First-principles data

(11-20) Al5Cu3MnNi4Ti surface (space group R3m)
functional: RPBE
remark: on (11−20), N next to Ti, H to Ni and Ti
RPBE energy barrier for NH3 dissociation from the molecularly adsorbed state: 0.92 eV
RPBE transition-state energy for NH3 dissociation: -0.1 eV